At the HSE06 on r2SCAN geometries level, a Ga atom (bonded to 4 O at 1.80 to 1.92 Å) in low-density amorphous structure of InGaZnO₄ at 4.75 grams per cubic centimetre (undefected host, quenched structure no. 1) (remark: such values missed their lab check; a learned potential made the glass) shows a nuclear quadrupole coupling constant C_Q of ⁷¹Ga of -22.7 MHz.

According to HSE06 on r2SCAN geometries, a Ga atom (bonded to 5 O at 1.88 to 2.09 Å) in In-Ga-Zn oxide (amorphous, 2:2:1 metal atomic ratio) (undefected host, quenched structure no. 1) (remark: such values missed their lab check; a learned potential made the glass) has a nuclear quadrupole coupling constant C_Q of ⁷¹Ga of -6.8 MHz.

According to r2SCAN, a Ga atom (neighbours O at 1.82, 1.83 and 1.85 Å; H at 1.67 Å; nearest metal Zn at 2.97 Å; 1.67 Å from the defect) at an O vacancy holding one H (charge -1; as H on metal; the missing O was bonded to 1 Ga and 2 Zn; nearest metals Ga at 1.8 Å, Zn at 2.0 Å, Zn at 2.6 Å, Zn at 3.2 Å and Zn at 3.7 Å) in In-Ga-Zn oxide (amorphous, 1:1:2 metal atomic ratio) (remark: such values missed their lab check; a learned potential made the glass; it may ionize in a larger cell; metals trap two of the electrons, and in HSE06 such forms are almost never as stable as charge +1; includes a lasting rearrangement of the glass; the sign means little, as η is near 1) has a nuclear quadrupole coupling constant C_Q of ⁷¹Ga of -11.6 MHz and a quadrupole asymmetry parameter η of 0.89.

According to HSE06 on r2SCAN geometries, a Ga atom (bonded to 4 O; 3.35 Å from the defect) at an O vacancy holding two H (charge +2; as one H on metal and a hydroxyl; the missing O was bonded to 4 Ga; nearest metals Ga at 1.8 Å, Ga at 2.1 Å, Ga at 2.2 Å, Ga at 2.4 Å and Ga at 3.3 Å) in Ga₂O₃ (amorphous) (remark: such values missed their lab check; a learned potential made the glass) has a nuclear quadrupole coupling constant C_Q of ⁷¹Ga of 22.6 MHz.

According to HSE06 on r2SCAN geometries, a Ga atom (with a share of the trapped electrons; neighbours O at 1.86, 1.90, 2.01 and 2.18 Å; nearest metal In at 2.65 Å; 1.58 Å from the defect) at an O vacancy (charge 0; the missing O was bonded to 1 In and 3 Ga; nearest metals In at 1.5 Å, Ga at 1.6 Å, Ga at 2.7 Å, Ga at 2.7 Å and Ga at 3.1 Å) in amorphous indium gallium oxide with an atomic In:Ga ratio of 1:1 (remark: such values missed their lab check; a learned potential made the glass; includes a lasting rearrangement of the glass; the sign means little, as η is near 1) has a nuclear quadrupole coupling constant C_Q of ⁷¹Ga of -17.9 MHz and a quadrupole asymmetry parameter η of 0.98.

According to HSE06 on r2SCAN geometries, a Ga atom (bonded to 4 O at 1.84 to 1.87 Å) in amorphous In-Ga-Zn oxide (In:Ga:Zn = 1:3:6) (defect-free, quenched sample 4) (remark: such values missed their lab check; a learned potential made the glass) has a nuclear quadrupole coupling constant C_Q of ⁷¹Ga of -9.3 MHz.

At the HSE06 on r2SCAN geometries level, a Ga atom (bonded to 4 O at 1.84 to 1.89 Å) in In-Ga-Zn oxide (amorphous, 1:2:1 metal atomic ratio) (undefected host, quenched structure no. 4) (remark: such values missed their lab check; a learned potential made the glass) shows a nuclear quadrupole coupling constant C_Q of ⁷¹Ga of -17.4 MHz.

According to r2SCAN with semicore states, a Ga atom (bonded to 4 O at 1.79 to 1.93 Å) in In-Ga-Zn oxide (amorphous, 1:3:2 metal atomic ratio) (undefected host, quenched structure no. 3) (remark: such values missed their lab check; a learned potential made the glass) has a nuclear quadrupole coupling constant C_Q of ⁷¹Ga of -24.0 MHz.

At the LAK on r2SCAN geometries level, a Ga atom (bonded to 5 O at 1.89 to 2.00 Å) in amorphous indium gallium oxide with an atomic In:Ga ratio of 1:2 (undefected host, quenched structure no. 1) (remark: such values missed their lab check; a learned potential made the glass) shows a nuclear quadrupole coupling constant C_Q of ⁷¹Ga of 20.3 MHz.

According to LAK on r2SCAN geometries, a Ga atom (bonded to 4 O at 1.79 to 1.94 Å) in In-Ga-Zn oxide (amorphous, 3:2:1 metal atomic ratio) (undefected host, quenched structure no. 2) (remark: such values missed their lab check; a learned potential made the glass) has a nuclear quadrupole coupling constant C_Q of ⁷¹Ga of 23.7 MHz.

At the HSE06 on r2SCAN geometries level, a Ga atom (bonded to 4 O at 1.82 to 1.88 Å) in amorphous gallium zinc oxide with an atomic Ga:Zn ratio of 1:1 (undefected host, quenched structure no. 2) (remark: such values missed their lab check; a learned potential made the glass) shows a nuclear quadrupole coupling constant C_Q of ⁷¹Ga of 14.6 MHz.

According to LAK on r2SCAN geometries, a Ga atom (bonded to 5 O; 3.78 Å from the defect) at an O vacancy (charge 0; the missing O was bonded to 3 In and 1 Zn; nearest metals In at 1.5 Å, Zn at 1.8 Å, In at 2.3 Å, In at 2.9 Å and Zn at 3.3 Å) in amorphous In-Ga-Zn oxide (In:Ga:Zn = 5:1:6) (remark: such values missed their lab check; a learned potential made the glass) has a nuclear quadrupole coupling constant C_Q of ⁷¹Ga of -5.2 MHz.